Calculations on Ir substituting for Ga in indium gallium zinc oxide (P2/m) (Ga and Zn ordered in rows, charge +1, spin 1/2, about Cs symmetry, nucleus: Ga with 5 O at 1.89 to 2.23 Å, 3.16 Å from the atom with the most spin) with PBEsol on HSE06 geometries (remark: the isotropic part lacks core polarization) yield a Fermi contact term for ⁶⁹Ga of -20.2 MHz and a ⁶⁹Ga anisotropic hyperfine parameter b (A∥ = a + 2b) of 0.30 MHz. With r²SCAN on HSE06 geometries, we obtain for P on N's site next to a vacancy of N in wurtzite GaN (P63mc) (charge 0, spin 1/2, about Cs symmetry, nucleus: Ga with 2 N at 1.96 Å, 1 P at 2.26 Å and 1 Ga at 2.65 Å, 3.15 Å from the atom with the most spin) (remark: the isotropic part lacks core polarization; in a test radical the isotropic part was over 25% off the all-electron value) a Fermi contact term for ⁶⁹Ga of 1005 MHz and a ⁶⁹Ga anisotropic hyperfine parameter b (A∥ = a + 2b) of 34.2 MHz. Calculations on a vacant Ga site in monoclinic gallia (charge +1, spin 1, on the Ga site with 4 O at a mean 1.84 Å, about C1 symmetry, nucleus: Ga with 5 O at 1.88 to 2.05 Å, part of the defect, 3.5 Å from the atom with the most spin) with DD-PBE0 on HSE06 geometries (remark: a lower, rearranged state exists; the state is in doubt; the isotropic part lacks core polarization) yield a Fermi contact term for ⁶⁹Ga of -2.85 MHz and a ⁶⁹Ga anisotropic hyperfine parameter b (A∥ = a + 2b) of 0.40 MHz.